Ca1 Co1 Sn1 (P4/nmm) | DFT-r2SCAN | volume: 23.2 Å³/atom
La2Co3Ni (R-3m) | DFT-PBEsol | longitudinal speed of sound in a polycrystal: 3.914 km/s | transverse speed of sound in a polycrystal: 1.552 km/s | elastic Debye temperature: 210.5 K
As2 Ba1 Mg2 (P-3m1), with the lattice vectors of BaMg₂P₂ | DFT (LDA) | calculated smallest direct gap: 1.491 eV
B1 Ga1 N1 P1 (P3m1), ε_biax = -3.6% in the (0001) plane | PBE0@PBE | calculated band gap: 2.02 eV
Al1 Ga2 P3 (Cmc2₁) | GW (G0W0 from r2SCAN) | calculated band gap: 2.41 eV
Ta2CSb (P63/mmc) | DFT-PBEsol (remark: without LO-TO splitting) | highest zone-center phonon frequency: 639 cm-1
Pb2MgSnS4 (P2/m), on the lattice of Pb2MgSnSe4 | DFT-HSE06 | calculated band gap: 0.67 eV
Pt2 Sc1 Zn1 (I4/mmm), uniaxial [100] strain of -2.25%, laterally clamped | DFT-PBEsol | density of states within about 0.2 eV of the Fermi level: 0.289 states/eV per atom | mean Fermi velocity: 7.420 10⁵ m/s | energy relative to the unstrained cell: 6.277 meV/atom | uniaxial stress, positive in tension: -5.826 GPa
Au2 Ba1 Mg1 Zn2 (P-3m1), with the lattice vectors of BaMgAu₂Al₂ | DFT-r2SCAN (remark: doubtful) | resistivity from phonons at 300 K (along c): 204.1 μΩ cm
Al2 Fe3 Sn1 (P4/mmm) | DFT-HSE06 | calculated band gap: 0.00 eV
In1 N1 (F-43m), ε_biax = +0.8% in the (001) plane | vdW-DF2 | energy relative to the unstrained cell: 0.748 meV/atom | mean in-plane stress, positive in tension: 0.931 GPa
AgBiSF2 (Cmcm) | DFT-r2SCAN | volume: 19.7 Å³/atom
PtCd5 (Cmmm), on the lattice of PtAu5 | DFT-PBEsol | density of states within about 0.2 eV of the Fermi level: 0.234 states/eV per atom
Cd1 O5 Sn4 (I-4m2) | DFT-HSE06 | calculated band gap: 0.00 eV
Pd1 Ru7 (Im-3m), with the lattice vectors of Fe₇Pd | DFT-PBEsol (remark: without LO-TO splitting) | highest zone-center phonon frequency: 352 cm-1
Ge1 P1 Sb1 Zn1 (Cc) | DFT-r2SCAN | volume: 23.8 Å³/atom
Ag2 Cl6 In1 Tl1 (R-3) | DFT-PBEsol | hole mass (harmonic mean over directions): 2.362 m_e | shear modulus (Hill average): 6.99 GPa | Young's modulus (Hill average): 18.54 GPa | elastic constant C11: 37.25 GPa | elastic constant C12: 20.01 GPa | elastic constant C13: 10.17 GPa
Ba2 Cd1 F2 Te2 (P-4m2) | DFT-r2SCAN (remark: without LO-TO splitting) | highest zone-center phonon frequency: 254 cm-1
Ba1 La4 O10 Sr1 Zn2 (I422) | PBEsol+D3(BJ) | mean electron effective mass: 0.88 m_e
SrCaMgP2 (Cmc21) | DFT-r2SCAN (remark: without LO-TO splitting) | highest zone-center phonon frequency: 348 cm-1
As1 Ba4 Bi1 Sb2 Zn2 (Pm) | PET-MAD-S 1.6 (machine-learned potential) | volume: 35.1 Å³/atom
Hf1 Pt2 S10 Ta2 (C2/m) | HSE06+D3(BJ) | density of states within about 0.4 eV of the Fermi level: 0.224 states/eV per atom
As1 Ga3 In1 Sb3 (Cm) | PET-OMAD-S (machine-learned potential) | elastic Debye temperature: 230.8 K
S1 Sc3 Se2 (Cmcm) | SevenNet-l3i5 (machine-learned potential) | transverse speed of sound in a polycrystal: 2.811 km/s | elastic Debye temperature: 345.6 K